4H-SiC (space group P63mc), Pt on Si's site, 4H polytype, charge +1, spin 1/2, on the hexagonal site of Si, about Cs symmetry, nucleus: C with 4 Si at 1.87 to 1.89 Å, 4.77 Å from the atom with the most spin, mean of 2 alike; r²SCAN on HSE06 geometries; site spin magnetisation (Voronoi-cell integration) 0.020 electrons
polar orthorhombic HfO2 (space group Pca21, orthorhombic), W_Hf, charge 0, spin 1, about C1 symmetry, nucleus: Hf with 7 O at 2.04 to 2.25 Å, 3.51 Å from the atom with the most spin; DD-PBE0 on HSE06 geometries (remark: the electron may be partly the host's own); site spin magnetisation (Voronoi-cell integration) 0.003 electrons